A neutral vacancy on the germanium sublattice (site 11 of 11) in monoclinic Ge11 Sn1 [Pm] (24-atom host supercell) was studied in GFN1-xTB (tight binding), where its average DOS within approximately ±0.4 eV of the Fermi level equals 0.321 states/eV per atom.
NiAs-type ScTe was studied in OFR2, where its average DOS within approximately ±0.4 eV of the Fermi level equals 0.803 states/eV per atom.
Within TASK, the neutral nitrogen interstitial in hexagonal C2 Ga1 Hf3 [P63/mmc] (36-atom host supercell) is found to have an average DOS within approximately ±0.4 eV of the Fermi level of 0.215 states/eV per atom.
Within r2SCAN+SOC, rhombohedral Co1 F6 In1 [R-3] (remark: doubtful: the run may have ended in a false, metastable or unconverged electronic or spin state) is found to have an average DOS within approximately ±0.4 eV of the Fermi level of 0.346 states/eV per atom.